First-principles data

DFT (PBE) gives TaSbO$_{5}$ [I4mm] (external pressure of 5 GPa) a relative volume change of -4.092 %.
DFT (PBEsol) predicts that Ga$_{6}$InAs$_{7}$ [R3m] (external pressure of 8 GPa) has a relative volume change of -9.198 %.
rev-vdW-DF2 predicts that GeBi$_{3}$SbTe$_{7}$ [P3m1] (external pressure of 1 GPa) has a relative volume change of -2.678 %.
DFT (PBE) predicts that WVN$_{2}$ [R-3m] (external pressure of 5 GPa) (remark: doubtful) has a relative volume change of -1.438 %.